{"compound": "an O vacancy near the interface of Al2O3 on Al0.25Ga0.75N(0001)", "system": "2.7 Å into the amorphous Al2O3 from interface 1, the Ga face, (0001), of Al0.25Ga0.75N against Al2O3, at a site bonded to 4 Al", "method": "HISS", "remark": "one site in one model; a metastable level in HSE06; includes a wider rearrangement of the stack; the same calculation in HSE06 missed its lab check", "transition level above valence band of Al0.25Ga0.75N (+1/0) [eV]": 2.96}